According to r2SCAN+rVV10, monoclinic C10H18N2S2 (C2/c, #15) has an E_f of -0.11 eV atom⁻¹.